compound  symmetry  theory  remark  result
tetragonal BaSrZnN2 (barium strontium zinc nitride)  I4mm  PBEsol  -  directional harmonic mean hole mass ⟨1/mh*⟩⁻¹ 0.674 m0; polycrystalline shear modulus in the Voigt-Reuss-Hill approximation 28.81 GPa; polycrystalline Young's modulus (Hill) 75.15 GPa; elastic stiffness constant C11 102.2 GPa; elastic stiffness constant C12 30.97 GPa
rhombohedral Pb5S3Se3Zn  R3  r²SCAN  -  directional harmonic mean hole mass ⟨1/mh*⟩⁻¹ 0.731 m0
tetragonal BeZn3S4 (beryllium zinc sulfide)  I-42m  PBEsol+D3  -  directional harmonic mean hole mass ⟨1/mh*⟩⁻¹ 0.411 m0
tetragonal YAgS2 (yttrium silver sulfide)  P-421m  rev-vdW-DF2  -  directional harmonic mean hole mass ⟨1/mh*⟩⁻¹ 0.659 m0
monoclinic CsGe2H6Na  Pm  TASK  doubtful  directional harmonic mean hole mass ⟨1/mh*⟩⁻¹ 1.448 m0
orthorhombic BrCl3Lu2S4Sc2  Fmm2  rVV10  doubtful  directional harmonic mean hole mass ⟨1/mh*⟩⁻¹ 0.653 m0
orthorhombic Ca2GeSe4  Ama2  r²SCAN  -  directional harmonic mean hole mass ⟨1/mh*⟩⁻¹ 1.207 m0
trigonal La3ScS6 (lanthanum scandium sulfide)  P3m1  PBEsol  -  directional harmonic mean hole mass ⟨1/mh*⟩⁻¹ 0.561 m0; polycrystalline shear modulus in the Voigt-Reuss-Hill approximation 15.86 GPa; polycrystalline Young's modulus (Hill) 44.08 GPa; elastic stiffness constant C11 97.88 GPa; elastic stiffness constant C12 73.68 GPa